Calculated properties

[r2SCAN+U] triclinic As6 Fe7 O24 (No. 2): n-type DOS effective mass = 13 m₀, conduction band effective density of states Nc at room temperature = 1.2e+21 per cm³, energy separation to the next conduction band of the same spin = 0.08 eV, mh* (DOS) = 23 m₀, effective density of states in the valence band at room temperature = 2.7e+21 per cm³, spacing between the uppermost valence band and the next one of like spin = 0.00 eV
[HSE06 hybrid DFT] Cs2Ag2PbF6 (C2/m): calculated direct gap Eg^dir = 4.42 eV, calculated Eg^SOC = 4.16 eV, calculated minimum direct band gap with spin-orbit coupling = 4.30 eV
[r2SCAN+rVV10] monoclinic Br6 K2 Na1 Y1 (No. 14): ⟨q_Bader⟩(K) = 0.86 e, ⟨q_Bader⟩(Na) = 0.88 e, ⟨q_Bader⟩(Y) = 2.10 e, ⟨q_Bader⟩(Br) = -0.78 e
[r2SCAN meta-GGA] rhombohedral Al1 Ba1 Pt2 (No. 166): formation energy per atom = -1.0 eV/atom